Computed values

DFT-r2SCAN gives an H atom (neighbours Ga at 1.58 Å (which has 4 O), Zn at 1.75 Å (3 O); nearest O at 2.60 and 2.77 Å) at an O vacancy holding one H (charge +1; as H on metal; the missing O was bonded to 1 Ga and 3 Zn; nearest metals Ga at 1.7 Å, Zn at 1.9 Å, Zn at 2.5 Å, Zn at 2.6 Å and Zn at 3.2 Å) in a-InGaZnO (In:Ga:Zn = 1:1:4) (remark: such values missed their lab check, which had only other elements; a learned potential made the glass; includes a lasting rearrangement of the glass) a ²H quadrupole coupling constant C_Q of 0.096 MHz and a quadrupolar asymmetry parameter η_Q of 0.15. DFT-r2SCAN predicts that an H atom (of a hydroxyl; nearest O at 0.967 and 2.45 Å; its O has In at 2.21 Å (which has 6 O), In at 2.28 Å (6 O)) at an O vacancy holding two H (charge +2; as one H on metal and a hydroxyl; the missing O was bonded to 2 In and 2 Zn; nearest metals In at 2.0 Å, Zn at 2.1 Å, In at 2.7 Å, Zn at 3.3 Å and Zn at 3.4 Å) in amorphous In-Zn mixed oxide with a molar In-to-Zn ratio of 2:1 (remark: such values missed their lab check, which had only other elements; a learned potential made the glass) has a ²H quadrupole coupling constant C_Q of 0.304 MHz and a quadrupolar asymmetry parameter η_Q of 0.01. LAK on r²SCAN geometries predicts that an H atom (neighbours Zn at 1.64 Å (which has 3 O), Ga at 1.68 Å (4 O); nearest O at 2.38 and 2.57 Å) at interstitial H (charge -1; as H on metal; nearest metals Zn at 1.7 Å, Ga at 1.7 Å, Ga at 3.1 Å, In at 3.4 Å and In at 3.4 Å) in a-InGaZnO₄ (remark: such values missed their lab check, which had only other elements; a learned potential made the glass; usually not the lowest form at this charge; includes a lasting rearrangement of the glass) has a ²H quadrupole coupling constant C_Q of 0.081 MHz and a quadrupolar asymmetry parameter η_Q of 0.31. LAK on r²SCAN geometries gives an H atom (of a hydroxyl; nearest O at 1.060 and 1.33 Å; its O has Zn at 1.95 Å (which has 4 O), In at 2.21 Å (6 O), In at 2.21 Å (5 O)) at interstitial H (charge -1; as a hydroxyl; nearest metals Zn at 2.2 Å, In at 2.4 Å, Zn at 2.5 Å, In at 2.6 Å and Zn at 2.6 Å) in amorphous In-Zn oxide (In:Zn = 1:3) (remark: such values missed their lab check, which had only other elements; a learned potential made the glass; it may ionize in a larger cell; metals trap two of the electrons, and in HSE06 such forms are almost never as stable as charge +1; includes a lasting rearrangement of the glass) a ²H quadrupole coupling constant C_Q of 0.085 MHz and a quadrupolar asymmetry parameter η_Q of 0.17. LAK on r²SCAN geometries gives an H atom (neighbours In at 1.94 Å (which has 4 O), In at 2.06 Å (5 O); nearest O at 2.78 and 2.83 Å) at an O vacancy holding two H (charge 0; as two H on metals; the missing O was bonded to 2 In and 1 Zn; nearest metals In at 2.1 Å, In at 2.1 Å, Zn at 2.2 Å, In at 3.2 Å and Zn at 3.2 Å) in a-InGaZnO (In:Ga:Zn = 5:1:3) (remark: such values missed their lab check, which had only other elements; a learned potential made the glass) a ²H quadrupole coupling constant C_Q of 0.045 MHz and a quadrupolar asymmetry parameter η_Q of 0.32. LAK on r²SCAN geometries gives an H atom (neighbours In at 1.88 Å (which has 5 O), In at 1.93 Å (4 O); nearest O at 2.52 and 2.66 Å) at interstitial H (charge -1; as H on metal; nearest metals In at 1.9 Å, In at 1.9 Å, In at 2.9 Å, Zn at 3.3 Å and Ga at 3.4 Å) in amorphous In-Ga-Zn oxide (In:Ga:Zn = 2:1:1) (remark: such values missed their lab check, which had only other elements; a learned potential made the glass; usually not the lowest form at this charge) a ²H quadrupole coupling constant C_Q of 0.072 MHz and a quadrupolar asymmetry parameter η_Q of 0.09. HSE06 on r²SCAN geometries gives an H atom (of a hydroxyl; nearest O at 0.986 and 1.74 Å; its O has In at 2.16 Å (which has 6 O), In at 2.18 Å (5 O)) at interstitial H (charge -1; as a hydroxyl; nearest metals In at 2.6 Å, In at 2.6 Å, Zn at 2.7 Å, In at 2.7 Å and In at 2.9 Å) in amorphous In-Zn mixed oxide with a molar In-to-Zn ratio of 1:1 (remark: such values missed their lab check, which had only other elements; a learned potential made the glass; it may ionize in a larger cell; metals trap two of the electrons, and in HSE06 such forms are almost never as stable as charge +1) a ²H quadrupole coupling constant C_Q of 0.236 MHz and a quadrupolar asymmetry parameter η_Q of 0.07. LAK on r²SCAN geometries predicts that an H atom (neighbours Ga at 1.68 Å (which has 4 O), Zn at 1.79 Å (3 O); nearest O at 2.45 and 2.63 Å; H at 2.29 Å) at an O vacancy holding two H (charge 0; as two H on metals; the missing O was bonded to 2 Ga and 2 Zn; nearest metals Zn at 1.8 Å, Ga at 2.0 Å, Ga at 2.1 Å, Zn at 2.3 Å and Ga at 3.3 Å) in amorphous Ga-Zn mixed oxide with a molar Ga-to-Zn ratio of 5:1 (remark: such values missed their lab check, which had only other elements; a learned potential made the glass) has a ²H quadrupole coupling constant C_Q of 0.074 MHz and a quadrupolar asymmetry parameter η_Q of 0.11. HSE06 on r²SCAN geometries predicts that an H atom (neighbours Zn at 1.70 Å (which has 3 O), Zn at 1.98 Å (3 O), In at 2.11 Å (4 O); nearest O at 2.80 and 2.84 Å) at an O vacancy holding two H (charge +2; as one H on metal and a hydroxyl; the missing O was bonded to 1 In and 3 Zn; nearest metals Zn at 1.9 Å, Zn at 2.2 Å, In at 2.3 Å, Zn at 2.8 Å and Zn at 3.1 Å) in amorphous In-Zn mixed oxide with a molar In-to-Zn ratio of 1:5 (remark: such values missed their lab check, which had only other elements; a learned potential made the glass) has a ²H quadrupole coupling constant C_Q of 0.047 MHz and a quadrupolar asymmetry parameter η_Q of 0.55. DFT-r2SCAN gives an H atom (neighbours In at 1.92 Å (which has 5 O), In at 2.28 Å (5 O), In at 2.34 Å (5 O); nearest O at 2.63 and 2.74 Å) at an O vacancy holding one H (charge +1; as H on metal; the missing O was bonded to 3 In and 1 Zn; nearest metals In at 2.1 Å, In at 2.3 Å, Zn at 2.3 Å, In at 2.4 Å and Zn at 3.2 Å) in amorphous In-Ga-Zn oxide (In:Ga:Zn = 4:2:3) (remark: such values missed their lab check, which had only other elements; a learned potential made the glass) a ²H quadrupole coupling constant C_Q of 0.025 MHz and a quadrupolar asymmetry parameter η_Q of 0.19. LAK on r²SCAN geometries gives an H atom (of a hydroxyl; nearest O at 0.999 and 1.66 Å; its O has In at 2.07 Å (which has 5 O), In at 2.16 Å (6 O)) at interstitial H (charge +1; as a hydroxyl; nearest metals In at 2.7 Å, In at 2.8 Å, In at 2.9 Å, In at 3.0 Å and In at 3.1 Å) in a-InGaZnO (In:Ga:Zn = 4:1:1) (remark: such values missed their lab check, which had only other elements; a learned potential made the glass; includes a lasting rearrangement of the glass) a ²H quadrupole coupling constant C_Q of 0.195 MHz and a quadrupolar asymmetry parameter η_Q of 0.04. HSE06 on r²SCAN geometries gives an H atom (neighbours Zn at 1.71 Å (which has 3 O), Zn at 1.71 Å (3 O); nearest O at 2.83 and 2.86 Å) at an O vacancy holding two H (charge +2; as one H on metal and a hydroxyl; the missing O was bonded to 1 Ga and 3 Zn; nearest metals Zn at 1.8 Å, Zn at 1.9 Å, Zn at 2.1 Å, Ga at 2.4 Å and In at 3.4 Å) in a-InGaZnO (In:Ga:Zn = 1:2:1) (remark: such values missed their lab check, which had only other elements; a learned potential made the glass) a ²H quadrupole coupling constant C_Q of 0.047 MHz and a quadrupolar asymmetry parameter η_Q of 0.76. LAK on r²SCAN geometries gives an H atom (neighbours Ga at 1.57 Å (which has 3 O), Ga at 2.17 Å (4 O); nearest O at 2.40 and 2.50 Å) at interstitial H (charge -1; as H on metal; nearest metals Ga at 1.6 Å, Ga at 2.2 Å, Ga at 2.5 Å, Ga at 2.6 Å and Ga at 3.2 Å) in amorphous Ga2O3 (remark: such values missed their lab check, which had only other elements; a learned potential made the glass; usually not the lowest form at this charge; includes a lasting rearrangement of the glass) a ²H quadrupole coupling constant C_Q of 0.077 MHz and a quadrupolar asymmetry parameter η_Q of 0.22. LAK on r²SCAN geometries gives an H atom (neighbours Ga at 1.55 Å (which has 3 O); nearest O at 2.64 and 2.72 Å) at interstitial H (charge -1; as H on metal; nearest metals Ga at 1.6 Å, Ga at 2.9 Å, Ga at 3.1 Å, In at 3.2 Å and In at 3.2 Å) in amorphous In-Ga-Zn oxide (In:Ga:Zn = 1:4:1) (remark: such values missed their lab check, which had only other elements; a learned potential made the glass; usually not the lowest form at this charge; includes a lasting rearrangement of the glass) a ²H quadrupole coupling constant C_Q of 0.080 MHz and a quadrupolar asymmetry parameter η_Q of 0.02. HSE06 on r²SCAN geometries gives an H atom (of a hydroxyl; nearest O at 0.971 and 2.21 Å; its O has Ga at 2.05 Å (which has 5 O), Zn at 2.09 Å (4 O), Zn at 2.30 Å (5 O)) at interstitial H (charge -1; as a hydroxyl; nearest metals Zn at 2.4 Å, Zn at 2.5 Å, Ga at 2.5 Å, Zn at 2.8 Å and In at 3.1 Å) in amorphous In-Ga-Zn oxide (In:Ga:Zn = 1:3:2) (remark: such values missed their lab check, which had only other elements; a learned potential made the glass; metals trap two of the electrons, and in HSE06 such forms are almost never as stable as charge +1; includes a lasting rearrangement of the glass) a ²H quadrupole coupling constant C_Q of 0.284 MHz and a quadrupolar asymmetry parameter η_Q of 0.04. HSE06 on r²SCAN geometries predicts that an H atom (of a hydroxyl; nearest O at 0.980 and 1.88 Å; its O has Ga at 2.06 Å (which has 5 O), In at 2.25 Å (5 O)) at interstitial H (charge -1; as a hydroxyl; nearest metals Ga at 2.5 Å, In at 2.6 Å, Ga at 2.8 Å, In at 3.2 Å and In at 3.3 Å) in amorphous In-Ga oxide (In:Ga = 1:1) (remark: such values missed their lab check, which had only other elements; a learned potential made the glass; metals trap two of the electrons, and in HSE06 such forms are almost never as stable as charge +1) has a ²H quadrupole coupling constant C_Q of 0.252 MHz and a quadrupolar asymmetry parameter η_Q of 0.04. HSE06 on r²SCAN geometries predicts that an H atom (of a hydroxyl; nearest O at 0.972 and 2.46 Å; its O has In at 2.18 Å (which has 5 O), In at 2.20 Å (6 O), In at 2.25 Å (5 O)) at interstitial H (charge +1; as a hydroxyl; nearest metals In at 2.6 Å, In at 2.6 Å, In at 2.7 Å, In at 3.1 Å and In at 3.3 Å) in a-In₂O₃ (remark: such values missed their lab check, which had only other elements; a learned potential made the glass) has a ²H quadrupole coupling constant C_Q of 0.284 MHz and a quadrupolar asymmetry parameter η_Q of 0.05. LAK on r²SCAN geometries gives an H atom (neighbours In at 1.81 Å (which has 4 O), In at 2.08 Å (5 O), In at 2.21 Å (3 O); nearest O at 2.47 and 2.63 Å) at an O vacancy holding one H (charge -1; as H on metal; the missing O was bonded to 3 In; nearest metals In at 1.9 Å, In at 2.2 Å, In at 2.4 Å, In at 2.5 Å and Ga at 3.6 Å) in a-InGaZnO (In:Ga:Zn = 5:1:6) (remark: such values missed their lab check, which had only other elements; a learned potential made the glass; it may ionize in a larger cell; metals trap two of the electrons, and in HSE06 such forms are almost never as stable as charge +1; includes a lasting rearrangement of the glass) a ²H quadrupole coupling constant C_Q of 0.056 MHz and a quadrupolar asymmetry parameter η_Q of 0.48. DFT-r2SCAN predicts that an H atom (of a hydroxyl; nearest O at 1.002 and 1.61 Å; its O has Zn at 2.02 Å (which has 4 O), In at 2.20 Å (6 O), In at 2.26 Å (6 O)) at interstitial H (charge -1; as a hydroxyl; nearest metals Zn at 2.4 Å, Zn at 2.7 Å, In at 2.7 Å, In at 2.7 Å and In at 2.8 Å) in a-InGaZnO (In:Ga:Zn = 1:3:6) (remark: such values missed their lab check, which had only other elements; a learned potential made the glass; metals trap two of the electrons, and in HSE06 such forms are almost never as stable as charge +1; includes a lasting rearrangement of the glass) has a ²H quadrupole coupling constant C_Q of 0.185 MHz and a quadrupolar asymmetry parameter η_Q of 0.05. LAK on r²SCAN geometries predicts that an H atom (neighbours In at 1.75 Å (which has 4 O); nearest O at 2.50 and 2.70 Å) at interstitial H (charge -1; as H on metal; nearest metals In at 1.8 Å, Ga at 2.7 Å, In at 2.9 Å, Ga at 3.3 Å and Ga at 3.7 Å) in a-InGaZnO (In:Ga:Zn = 2:2:1) (remark: such values missed their lab check, which had only other elements; a learned potential made the glass; usually not the lowest form at this charge; includes a lasting rearrangement of the glass) has a ²H quadrupole coupling constant C_Q of 0.058 MHz and a quadrupolar asymmetry parameter η_Q of 0.06. DFT-r2SCAN gives an H atom (neighbours Ga at 1.62 Å (which has 3 O), In at 1.95 Å (5 O); nearest O at 2.51 and 2.65 Å; H at 2.10 Å) at an O vacancy holding two H (charge 0; as two H on metals; the missing O was bonded to 2 In and 2 Ga; nearest metals Ga at 2.1 Å, In at 2.1 Å, Ga at 2.2 Å, In at 2.5 Å and Ga at 3.3 Å) in amorphous In-Ga mixed oxide with a molar In-to-Ga ratio of 3:1 (remark: such values missed their lab check, which had only other elements; a learned potential made the glass) a ²H quadrupole coupling constant C_Q of 0.093 MHz and a quadrupolar asymmetry parameter η_Q of 0.02. HSE06 on r²SCAN geometries predicts that an H atom (of a hydroxyl; nearest O at 0.972 and 2.16 Å; its O has Zn at 2.00 Å (which has 4 O), Zn at 2.11 Å (4 O), Zn at 2.14 Å (4 O)) at interstitial H (charge +1; as a hydroxyl; nearest metals Zn at 2.4 Å, Zn at 2.5 Å, Zn at 2.5 Å, Zn at 2.6 Å and Zn at 2.6 Å) in amorphous Ga-Zn mixed oxide with a molar Ga-to-Zn ratio of 1:5 (remark: such values missed their lab check, which had only other elements; a learned potential made the glass) has a ²H quadrupole coupling constant C_Q of 0.281 MHz and a quadrupolar asymmetry parameter η_Q of 0.02. HSE06 on r²SCAN geometries gives an H atom (neighbours In at 1.76 Å (which has 3 O), In at 2.29 Å (5 O); nearest O at 2.50 and 3.04 Å) at an O vacancy holding two H (charge +2; as one H on metal and a hydroxyl; the missing O was bonded to 2 In and 1 Ga; nearest metals In at 2.1 Å, In at 2.4 Å, Ga at 2.4 Å, Ga at 3.2 Å and Zn at 3.5 Å) in a-InGaZnO (In:Ga:Zn = 3:1:2) (remark: such values missed their lab check, which had only other elements; a learned potential made the glass) a ²H quadrupole coupling constant C_Q of 0.062 MHz and a quadrupolar asymmetry parameter η_Q of 0.11. LAK on r²SCAN geometries gives an H atom (of a hydroxyl; nearest O at 0.968 and 2.37 Å; its O has In at 2.14 Å (which has 6 O), In at 2.17 Å (6 O)) at interstitial H (charge -1; as a hydroxyl; nearest metals In at 2.7 Å, In at 2.8 Å, In at 2.9 Å, Ga at 2.9 Å and Zn at 3.1 Å) in a-InGaZnO (In:Ga:Zn = 3:1:1) (remark: such values missed their lab check, which had only other elements; a learned potential made the glass; it may ionize in a larger cell; metals trap two of the electrons, and in HSE06 such forms are almost never as stable as charge +1; includes a lasting rearrangement of the glass) a ²H quadrupole coupling constant C_Q of 0.294 MHz and a quadrupolar asymmetry parameter η_Q of 0.04. LAK on r²SCAN geometries gives an H atom (neighbours In at 1.74 Å (which has 4 O); nearest O at 2.67 and 2.82 Å) at an O vacancy holding one H (charge -1; as H on metal; the missing O was bonded to 3 In; nearest metals In at 2.1 Å, In at 2.1 Å, In at 2.2 Å, Ga at 3.3 Å and In at 3.3 Å) in a-InGaZnO (In:Ga:Zn = 2:1:2) (remark: such values missed their lab check, which had only other elements; a learned potential made the glass; metals trap two of the electrons, and in HSE06 such forms are almost never as stable as charge +1) a ²H quadrupole coupling constant C_Q of 0.064 MHz and a quadrupolar asymmetry parameter η_Q of 0.06.